Calculated properties

Os (space group P6₃/mmc), Cd on a lattice site (Cd_Os)
functional: optB86b-vdW on r2SCAN geometries
remark: not checked against measurements
dissolution energy of Cd, referenced to bulk Cd: 2.51 eV

aqueous-phase deprotonation [Zr(C₄H₄O₆)(H₂O)₆]²⁺ → [Zr(C₄H₄O₆)(OH)(H₂O)₄]⁺ + H⁺ + H₂O, ligand, in any protonation state: L-tartrate
functional: LC-ωPBE-D3(BJ)/SMD//B3LYP-D4 with no outer waters and a literature proton hydration energy
remark: the same calculation in ωB97M-V/SMD missed its lab check; the method's mean absolute error on like measurements is 4.1 log units
pKa (25 °C): -0.1

fully passivated Ge(100)-2×1 with one OH on each dimer atom along one side of the row and one H on each along the other, band of the C-C stretch of CH3 bonded to C (mixed with the N-C stretch of CH3 bonded to N; the highest in wavenumber of 3 such; one mode per cell) at the reacting site after the step O-H* + Hf(NEtMe)4 → O-Hf(NEtMe)3* + HNEtMe, cell area 1.3 nm²
functional: DFT-PBEsol
remark: not checked against measurements; the product may have lower forms
surface-normal component of the infrared intensity per cell: 0.5 km/mol

amorphous In-Ga-Zn oxide (In:Ga:Zn = 1:4:1), Ga atom (bonded to 4 O; 3.86 Å from the defect) at an O vacancy (charge +2; the missing O was bonded to 2 In and 1 Ga; nearest metals In at 2.3 Å, Ga at 2.7 Å, In at 2.8 Å, Ga at 3.1 Å and Ga at 3.3 Å)
functional: DFT-r2SCAN
remark: not checked against measurements; a learned potential made the glass; without the cell's charged background, about 0.2 eV higher per unit of positive charge; with the core hole its sign may differ
ΔEB(Ga 1s, initial state) with respect to the pristine-film Ga average: -0.58 eV
initial-state Ga 1s core-level binding energy shift relative to the same atom in the defect-free structure: -0.13 eV

gaseous ZnMe2(py), name: dimethyl(pyridine)zinc
functional: binary-encounter-Bethe (BEB) theory on G0W0 levels//ωB97X-D3(BJ)
remark: not checked against measurements
peak position of the electron-impact ionization cross section: 79 eV

hydroxylated monoclinic HfO₂(1̄11) slab carrying 2.3 bridging and 2.3 terminal OH groups per square nanometer, band of the O-H stretch of hydrogen-bonded OH bonded to two Hf (the highest in wavenumber of 3 such; one mode per cell) at the reacting site after the step O-H* + TaCl5 → O-TaCl4* + HCl, cell area 1.3 nm²
functional: DFT-PBEsol
remark: the product may have lower forms
bond length averaged over the stretching bonds: 0.998 Å

Si (space group Fd3̄m), ordered alloy with Pb on 1 of 16 Si sites, F4̄3m Si₁₅Pb simulation cell, zero net charge
functional: DFT-r2SCAN
remark: good to about 1 Å³
misfit volume per Pb solute atom with respect to the pure host: 15.6 Å^3

m-ZrO₂, Sc-Cl pair (Sc_Zr–Cl_O), charge -1, spin 1/2, on the O site with 3 Zr at a mean 2.09 Å, about C1 symmetry, nucleus: O with 4 Zr at 2.11 to 2.30 Å, 2.11 Å from the atom with the most spin
functional: r2SCAN on HSE06 geometries
remark: in a test radical the isotropic part was over 25% off the all-electron value
Fermi contact hyperfine coupling a_iso of ¹⁷O: -2.96 MHz
anisotropic part b of the ¹⁷O hyperfine interaction (A∥ = a_iso + 2b): -6.19 MHz

WC (space group P-6m2), interstitial Re
functional: DFT-r2SCAN
remark: not checked against measurements
dissolution energy of Re, referenced to bulk Re: 11.62 eV

initially bare monoclinic WO3(001), after adsorbing 3.7 HBr per nm², 1.08 nm² cell
functional: rev-vdW-DF2//r2SCAN+rVV10
ΔV_vac relative to the unmodified surface, referenced to the bulk-like potential in the slab interior: 0.33 eV

nickel silicide (NiSi₂), open step along [11-2] on the (111) surface, CaF2 type, unreconstructed, intact Si-Ni-Si terrace layer, step height 1 layer, vicinal plane (375), terrace width 9.5 Å, 3rd lowest-energy edge (PBEsol, midpoint μ), min. CN = 4 at Ni, ΔN_Si = −1 per period vs. bulk + terraces, for Ni with CN = 4 (r_cut = 2.80 Å)
functional: DFT-PBEsol
outward displacement from the bulk position normal to the vicinal surface: -0.19 Å
mean bond strain with respect to the bulk crystal: -4.8 %
centre of gravity of the occupied d states referenced to the Fermi energy: -2.29 eV

atomic Cl adsorbed on Si-terminated TaSi2(10-12) precovered with 7.9 Cl per nm², 1.53 nm² cell
functional: optB88-vdW//rev-vdW-DF2
remark: the same calculation in rev-vdW-DF2 missed its lab check on clean surfaces; the surface itself rearranges; the layer rearranges into a lower form than its reference; the layer has a lower arrangement that the search missed; may include a further rebuilding of the surface
adsorption energy E_ads (negative = bound): -2.84 eV
ΔΔE_ads vs. clean surface (positive = weaker binding): 0.73 eV

gaseous MoF5(hmds), name: (bis(trimethylsilyl)amido)pentafluoromolybdenum
functional: G0W0@ωB97X-D3(BJ)//ωB97X-D3(BJ)
remark: not checked against measurements
binding energy of occupied level 7, counted from the highest, with levels of like energy grouped: 13.2 eV
binding energy of occupied level 8, counted from the highest, with levels of like energy grouped: 13.4 eV
binding energy of occupied level 9, counted from the highest, with levels of like energy grouped: 13.6 eV
binding energy of occupied level 10, counted from the highest, with levels of like energy grouped: 13.8 eV
binding energy of occupied level 11, counted from the highest, with levels of like energy grouped: 13.8 eV
binding energy of occupied level 12, counted from the highest, with levels of like energy grouped: 14.1 eV

dissociation of adsorbed BH₃ to adsorbed BH₂ and H on Ru(101̄5) with 1.8 preadsorbed acetylacetonate ligands per nm², 1.69 nm² cell, acac: acetylacetonate
functional: optB88-vdW//rev-vdW-DF2
remark: not checked against measurements
reaction energy E_rxn, non-interacting separate adsorbates: -0.51 eV

wurtzite GaN, Ca-Ca pair (Ca_Ga–Ca_Ga), charge -1, spin 1/2, about Cs symmetry, nucleus: Ca with 5 N at 2.20 to 2.93 Å, part of the defect, 2.29 Å from the atom with the most spin
functional: PBEsol on HSE06 geometries
calcium-43 NQCC: -3.78 MHz
Voronoi atomic spin population ρ: 0.012 electrons

thermal ALD of Ni2Al3 on Al-terminated Ni2Al3(10-11) from Ni(iPr-dad)2, then AlCl3, then H2, doses: 10 Pa for 2 s then 100 Pa for 10 s then 100 Pa for 10 s, with 5 s purges, iPr-dad: 1,4-diisopropyl-1,4-diazabutadiene
functional: a mean-field microkinetic model on optB88-vdW//rev-vdW-DF2 (worse than guessing on published processes)
remark: this model missed its lab check; the precursor already loosens a ligand as it lands; the model has no sink for the precursor's carbon, so any that stays limits growth; no growth of Ni2Al3, with solid C favoured; that may be false, as this functional puts deposition too far uphill; not yet steady
net number of Al atoms deposited per unit area per cycle at 400 °C: -0.064 atoms/nm²
net number of Ni atoms deposited per unit area per cycle at 400 °C: -0.014 atoms/nm²

elementary step CH₃NH* → CH₃* + NH* on RuAl(110) with mixed Al/Ru termination
functional: optB88-vdW//rev-vdW-DF2
remark: the same calculation in rev-vdW-DF2 missed its lab check
activation barrier relative to the adsorbed reactant: 1.34 eV

amorphous SiO₂ surface with 4.1 OH groups per square nanometer, reaction O-H* + (O)2Ta(NMe2)3* → (O)3Ta(NMe2)2* + HNMe2 (later ligand exchange; following O-H* + Ta(NMe2)5 → O-Ta(NMe2)4* + HNMe2 and then O-H* + O-Ta(NMe2)4* → (O)2Ta(NMe2)3* + HNMe2; the grafted Ta is bonded to two O of the surface), 1.45 nm² supercell
functional: r2SCAN+rVV10
remark: one patch of a glass that a learned potential made
ZPVE correction to the barrier: -0.09 eV
ΔZPE of the reaction to the separated products: 0.04 eV

amorphous As₂Se₃ network, one NH3 molecule, at the limiting aperture of a single model cell, centered 2.03 Å from the closest atom of the undeformed glass, with a nearest contact of 2.57 Å from diffusant H to network Se
functional: r2SCAN on r2SCAN+rVV10 geometries
remark: not checked against measurements; a learned potential made the glass; a lower path may be missing
ETS − E_gas for permeation (TS: highest point of the easiest path through the glass, gas: free-gas reference state): 0.68 eV
activation energy for diffusion, from the most stable site to the top of the easiest path through the glass: 1.17 eV

C vacancy near the interface of nitrided SiO₂ on the polar faces of 4H-SiC, 3.8 Å into the 4H-SiC from interface 1, the Si face, (0001), of 4H-SiC against nitrided SiO2, at a site bonded to 4 Si
functional: DFT-HSE06
remark: one site in one model; a metastable level; this method missed its lab check; includes rebonding
ε_vert(-1 → -2) − E_VBM of 4H-SiC: 3.31 eV
Franck-Condon relaxation energy in charge state -2 after the vertical transition from -1: 0.82 eV
ε_vert(-2 → -1) − E_VBM of 4H-SiC: 1.96 eV
Franck-Condon relaxation energy in charge state -1 after the vertical transition from -2: 0.53 eV
total mass-weighted displacement, -1/-2: 6.7 amu^½ Å

gas-phase abstraction Rh(EtCp)(cod) + OH → Rh(cyclo[C(CHCH3)CHCHCHCH])(cod) + H2O, cod: 1,5-cyclooctadiene
functional: ωB97X-D3(BJ)
activation entropy at 298 K and 1 bar relative to the separated reactants on the doublet surface: -144.4 J/(mol K)
ΔE_ZPE (doublet TS minus separated reactants): -4.9 kJ mol⁻¹

loss of one O atom from adsorbed HCOOH to the Mo(321) surface, leaving CHOH* and O*, at a CO precoverage of 9.0 per nm², surface cell area 1.11 nm²
functional: optB88-vdW//rev-vdW-DF2
remark: the same calculation in rev-vdW-DF2 missed its lab check on clean surfaces' barriers; the layer has a lower arrangement that the search missed; the barrier may be too high, as the path starts above the reactants' lowest state; the layer rearranges into a higher form than its reference, and a lower one may exist; the search may have missed a lower arrangement of the layer
ΔETS relative to the clean surface (gas-phase reference for both): 0.48 eV

ZB AlN containing 25% beryllium and 25% tin (cation basis), σ = 0, single SQS configuration, Al₂₄Be₁₂Sn₁₂N₄₈
functional: DFT-r2SCAN
remark: not checked against measurements
a lattice parameter: 4.424 Å

rhombohedral perovskite LaAlO₃, P interstitial (Pᵢ)
functional: DFT-HSE06
remark: a lower state may be missing; this method missed its lab check
highest stable charge q: 5 e
minimum stable charge state: -1 e